{"formula": "CrFe4Co", "sg": "P4/mmm", "xc": "r²SCAN + spin-orbit coupling", "Cr orbital moment for magnetization along the c axis [μ_B]": -0.003, "μ_orb of Cr (spins ∥ a) [μ_B]": -0.008}
{"formula": "Rb2TlFeO4", "sg": "I-4", "xc": "r²SCAN + spin-orbit coupling", "Fe orbital moment for magnetization along the c axis [μ_B]": 0.011, "μ_orb of Fe (spins ∥ a) [μ_B]": 0.014}
{"formula": "K6MnSe4", "sg": "P6_3mc", "xc": "r²SCAN + spin-orbit coupling", "Mn orbital moment for magnetization along the c axis [μ_B]": 0.014, "μ_orb of Mn (spins ∥ a) [μ_B]": 0.013}
{"formula": "Cr4SnTe8", "sg": "R-3m", "xc": "r²SCAN + spin-orbit coupling", "μ_orb of Sn (spins ∥ a) [μ_B]": 0.007}
{"formula": "CrSeS", "sg": "P2_1/m", "xc": "r²SCAN + spin-orbit coupling", "m_orb(Cr) for M ∥ [203] [μ_B]": -0.010, "m_orb(Se) for M ∥ [203] [μ_B]": 0.007, "m_orb(S) for M ∥ [203] [μ_B]": -0.003, "orbital moment per Cr atom for M ∥ [1 0 −0.81] [μ_B]": -0.014, "orbital moment per Se atom for M ∥ [1 0 −0.81] [μ_B]": 0.007, "orbital moment per S atom for M ∥ [1 0 −0.81] [μ_B]": -0.002}
{"formula": "Ti5CrCo6", "sg": "Cmmm", "xc": "r²SCAN + spin-orbit coupling", "orbital magnetic moment of chromium with spins along the b axis [μ_B]": -0.008, "μ_orb of Cr (spins ∥ a) [μ_B]": -0.010}
{"formula": "ScVMn4", "sg": "R3m", "xc": "r²SCAN + spin-orbit coupling", "Sc orbital moment for magnetization along the c axis [μ_B]": -0.002, "μ_orb of Sc (spins ∥ a) [μ_B]": -0.003}
{"formula": "HfV2Se6", "sg": "C2/m", "xc": "r²SCAN + spin-orbit coupling", "orbital moment per Hf atom for M ∥ [0.40 0 1] [μ_B]": -0.007, "orbital moment per V atom for M ∥ [0.40 0 1] [μ_B]": -0.021}
{"formula": "Co5PdPt2", "sg": "I4/mmm", "xc": "r²SCAN + spin-orbit coupling", "Pd orbital moment for magnetization along the c axis [μ_B]": -0.001, "Pt orbital moment for magnetization along the c axis [μ_B]": 0.107, "μ_orb of Pt (spins ∥ a) [μ_B]": 0.109}
{"formula": "SrCo2GeAs", "sg": "I4mm", "xc": "r²SCAN + spin-orbit coupling", "Co orbital moment for magnetization along the c axis [μ_B]": 0.054}
{"formula": "Lu2MgCrO6", "sg": "P-1", "xc": "r²SCAN + spin-orbit coupling", "orbital moment per Cr atom for M ∥ [0.63 1 0.53] [μ_B]": -0.035, "orbital moment per Cr atom for M ∥ [1 0.16 0.02] [μ_B]": -0.032}
{"formula": "NbFeRh6", "sg": "P4/mmm", "xc": "r²SCAN + spin-orbit coupling", "Fe orbital moment for magnetization along the c axis [μ_B]": 0.059, "μ_orb of Nb (spins ∥ a) [μ_B]": 0.001, "μ_orb of Fe (spins ∥ a) [μ_B]": 0.057}
{"formula": "CrRh2Ir5", "sg": "I4/mmm", "xc": "r²SCAN + spin-orbit coupling", "Rh orbital moment for magnetization along the c axis [μ_B]": 0.010, "μ_orb of Rh (spins ∥ a) [μ_B]": 0.008}
{"formula": "NaBa3RuIrO9", "sg": "P6_3mc", "xc": "r²SCAN + spin-orbit coupling", "Ru orbital moment for magnetization along the c axis [μ_B]": -0.007, "Ir orbital moment for magnetization along the c axis [μ_B]": -0.010, "μ_orb of Ru (spins ∥ a) [μ_B]": -0.010, "μ_orb of Ir (spins ∥ a) [μ_B]": -0.007}
{"formula": "Ni2RhS4", "sg": "Imma", "xc": "r²SCAN + spin-orbit coupling", "orbital magnetic moment of rhodium with spins along the b axis [μ_B]": 0.003, "μ_orb of Rh (spins ∥ a) [μ_B]": 0.003}
{"formula": "CsFeBP3O11", "sg": "Pnma", "xc": "r²SCAN + spin-orbit coupling", "orbital magnetic moment of iron with spins along the b axis [μ_B]": 0.012, "Fe orbital moment for magnetization along the c axis [μ_B]": 0.013}
{"formula": "NiPt2Ag", "sg": "R3m", "xc": "r²SCAN + spin-orbit coupling", "Ni orbital moment for magnetization along the c axis [μ_B]": 0.044, "μ_orb of Ni (spins ∥ a) [μ_B]": 0.008}
{"formula": "CaFeIrP2", "sg": "I-4m2", "xc": "r²SCAN + spin-orbit coupling", "Fe orbital moment for magnetization along the c axis [μ_B]": -0.014, "m_orb(Fe) for M ∥ [1 −1 0] [μ_B]": 0.041}
{"formula": "Zr6MnBi2", "sg": "P-62m", "xc": "r²SCAN + spin-orbit coupling", "Mn orbital moment for magnetization along the c axis [μ_B]": 0.001, "orbital magnetic moment of manganese with spins along the b axis [μ_B]": -0.006}
{"formula": "BaMoFeP2", "sg": "I-4m2", "xc": "r²SCAN + spin-orbit coupling", "Ba orbital moment for magnetization along the c axis [μ_B]": -0.002, "Mo orbital moment for magnetization along the c axis [μ_B]": 0.017, "Fe orbital moment for magnetization along the c axis [μ_B]": 0.066, "μ_orb of Ba (spins ∥ a) [μ_B]": -0.004, "μ_orb of Mo (spins ∥ a) [μ_B]": 0.005, "μ_orb of Fe (spins ∥ a) [μ_B]": 0.077}
{"formula": "MnInWO6", "sg": "P4_2nm", "xc": "r²SCAN + spin-orbit coupling", "μ_orb of Mn (spins ∥ a) [μ_B]": -0.017}
{"formula": "gadolinium oxyselenide (Gd2O2Se)", "sg": "P-3m1", "xc": "r²SCAN + spin-orbit coupling", "μ_orb of Gd (spins ∥ a) [μ_B]": 0.016, "orbital moment per Gd atom for M ∥ [0.50 1 0.95] [μ_B]": 0.016}
{"formula": "La2CoRu2", "sg": "Immm", "xc": "r²SCAN + spin-orbit coupling", "La orbital moment for magnetization along the c axis [μ_B]": 0.002, "Ru orbital moment for magnetization along the c axis [μ_B]": 0.031, "μ_orb of La (spins ∥ a) [μ_B]": -0.003, "μ_orb of Ru (spins ∥ a) [μ_B]": 0.026}
{"formula": "VCuAu", "sg": "P4/nmm", "xc": "r²SCAN + spin-orbit coupling", "V orbital moment for magnetization along the c axis [μ_B]": -0.010}